AlH(acac)* on Al–Rh-terminated RhAl(110), acac: acetylacetonate by rev-vdW-DF2 -> nearest-neighbour Al_ads–Rh_surf distance 2.44 Å, shortest Al(adsorbate)–Al(surface) bond length 2.94 Å, nearest-neighbour H_ads–Rh_surf distance 1.67 Å, longest C-C bond length in the adsorbate 1.49 Å, Al–O bond length in the adsorbate 1.83 Å, C–O bond length in the adsorbate 1.30 Å